First-principles data

Q: What does DFT (r2SCAN) give for Y6Pd2Ga (Immm)?
A: The mean atomic volume is 26.2 Å3/atom.

Q: What does DFT (r2SCAN) give for Ti6NbRh5 (Immm)?
A: The Ti 3d electron count per atom (filled states) is 2.8, the occupied Ti 3d band centre relative to E_F is -2.54 eV, the Nb 4d electron count per atom (filled states) is 4.7, the occupied Nb 4d band centre relative to E_F is -1.88 eV, the Rh 4d electron count per atom (filled states) is 8.3 and the occupied Rh 4d band centre relative to E_F is -3.59 eV.